Within RPBE//r2SCAN+rVV10, the etch step *Al + *OH + HBr(g) → *Al-Br + H2O(g) (HBr turning OH into H2O) on hydroxylated α-Al2O3(1-102), with 4.1 terminal OH and 4.1 bridging OH per nm² (1.22 nm² supercell) (remark: not checked against measurements; a better way to the gas may need less; no saddle was found) is found to have an E_a,overall (largest rise from any state to a later one, incl. desorption) of 0.88 eV.
CNH(a) → CN(a) + H(a) on CoSi2(110)-Co/Si was studied in RPBE//rev-vdW-DF2, where its barrier height from the adsorbed reactant to the transition state equals 1.00 eV.
the reaction CH3CHCHC(CH3)O* → CH3CCHC(CH3)O* + H* on Al/Rh-terminated RhAl(110) was studied in r2SCAN+rVV10//rev-vdW-DF2 (remark: not checked against measurements), where its ΔE_r (each adsorbed species calculated separately) equals 0.21 eV.
A Ga atom (bonded to 4 O; to 5 O without the defect; 3.13 Å from the defect) at an O vacancy (charge +2; the missing O was bonded to 1 In, 1 Ga and 2 Zn; nearest metals Zn at 1.8 Å, Zn at 1.8 Å, Ga at 2.7 Å, In at 3.0 Å and Zn at 3.0 Å) in amorphous InGaZnO4 quenched at 3 K/ps was studied in DFT (r2SCAN) (remark: such values missed their lab check; a learned potential made the glass; includes a lasting rearrangement of the glass), where its ⁷¹Ga quadrupole coupling constant (C_Q) equals 20.0 MHz and its quadrupole asymmetry parameter η equals 0.78.
Ga migration by the vacancy mechanism in NiAl in Pm-3m (on Ni's site, paired with a vacancy of Ni) was studied in PBEsol on r2SCAN geometries (remark: not checked against measurements), where its solute–vacancy binding energy (positive = attractive) equals 0.09 eV.
Within harmonic transition-state theory on RPBE//rev-vdW-DF2, the dissociation of adsorbed MoF6 into adsorbed MoF5 and F on CH3-precovered Mo(110) (5.3 CH3 per nm²) (supercell area of 1.12 nm²) (remark: the barrier may be too high, as the path starts above the reactants' lowest state; may be too fast, as any rise to the separated fragments isn't counted) is found to have a lg(k_fwd/s⁻¹) at 200 °C of 4.7, a lg(k_fwd/s⁻¹) at 300 °C of 6.2, a lg(k_fwd/s⁻¹) at 400 °C of 7.2 and a decadic logarithm of the reactive sticking coefficient at 300 °C in the absence of blocking by the layer of -3.0.
the gas-phase dissociative ionization e⁻ + Li(allyl) → Li⁺ + allyl + 2 e⁻ was studied in CCSD(T)//ωB97X-D3(BJ) (remark: not checked against measurements), where its thermochemical threshold E_th(0 K) equals 7.53 eV.
hydrogen interstitial defect in a-Ga-Zn-O, Ga/Zn = 1/5 (number of atoms: 150, sample index: 5) was studied in DD-PBE0 (remark: a learned potential made the glass; not checked against measurements), where its (+1/-1) CTL below the CBM (minimum-energy site for each charge, hydridic H only at -1) equals -0.21 eV and its depth of the thermodynamic transition level ε(+1/-1) below the CBM, using the most stable site for each charge equals 0.00 eV.
the gas-phase dissociative electron attachment e⁻ + MeNO2 → CH2NO2⁻ + H (parent molecule: nitromethane) was studied in PBE0-D3(BJ)//ωB97X-D3(BJ) (remark: not checked against measurements), where its thermochemical threshold E_th(0 K) equals 1.77 eV.
Within HSE06 + Boltzmann transport with a constant mean free path, SrPdIn in Pnma (r2SCAN structure, axes b < a < c) (remark: the same calculation in r2SCAN missed its lab check; so anisotropic that a polycrystal's value can lie far from the mean) is found to have an ordinary Hall coefficient for B ∥ a and ω_cτ ≪ 1 at 295 K (R_H < 0 for electrons) of 3.05 ×10⁻¹⁰ m³/C, an ordinary Hall effect (OHE) coefficient in a weak b-axis magnetic field at 295 K (negative for electrons) of -4.31 ×10⁻¹⁰ m³/C, a R_H (ordinary, B → 0, B ∥ c, T = 295 K, negative if electron-like) of 3.09 ×10⁻¹⁰ m³/C and an orientationally averaged weak-field ordinary Hall coefficient at 295 K of 0.607 ×10⁻¹⁰ m³/C.
A (110)-oriented surface of Nb in Im-3m, #229 (16.4 Å thick slab, relaxed (1×1) surface, cleaved between atomic layers 2.34 Å apart, Nb atom 2.24 Å below the topmost atom) was studied in DFT (r2SCAN), where its outward displacement from the ideal bulk position equals -0.01 Å, its lateral displacement relative to the bulk-terminated position equals 0.00 Å, its q_Bader equals 0.11 e and its closest Nb–Nb separation equals 2.782 Å.
A vanadium-for-Hf substitution in monoclinic HfO2 in P21/c, #14 (net magnetization 0 μB (q = +1), 1 μB (q = 0)) was studied in hybrid DFT (HSE06) (remark: the host also self-traps holes; such energies were too low in their lab check), where its vertical optical emission energy, defect to valence band, charge 0 before capture equals 0.59 eV and its vertical optical transition energy for hole ionization at q = +1 equals 2.81 eV.
the gas-phase ion-pair formation e⁻ + CF3COMe → CH3C(O)CF2⁺ + F⁻ + e⁻ (parent molecule: 1,1,1-trifluoroacetone) was studied in B2GP-PLYP-D3(BJ)//ωB97X-D3(BJ) (remark: not checked against measurements), where its thermochemical threshold E_th(0 K) equals 10.23 eV.
Within r2SCAN with HSE06 band edges, Ta on Pb's site in tetragonal PbTiO3 in P4mm (in the growth that favours it most, with chemical potentials relative to the elements of -4.48 eV for Ta and 0 eV for Pb) (remark: not checked against measurements) is found to have a defect formation energy at the valence band maximum (q = +3) of -3.18 eV and a defect formation energy with E_F halfway between the VBM and CBM of 1.41 eV.
A Re-for-Ti substitution (Re_Ti) in NTi was studied in DFT (PBEsol) (remark: not checked against measurements), where its trace of the relaxation volume tensor equals 0.6 Å^3, its slope of the defect formation energy versus biaxial strain in the (001) plane (tensile positive) equals -19 meV/% and its dE_f/dε (uniaxial stress ∥ [100], tensile ε > 0) equals -8 meV/%.
Within r2SCAN+rVV10, aluminum- and gadolinium-doped Pca2_1 HfO2 with the two dopants on 3.12% and 3.12% of the cation sites respectively and 1.56% of the O sites vacant for charge compensation (zero stress, one Hf30AlGdO63 SQS supercell, coherent switching, oxygen moving across the cation planes, Pbcm pathway) is found to have a mean anion displacement relative to the cations of 0.735 Å and a path-averaged effective charge of an anion of -2.02 e.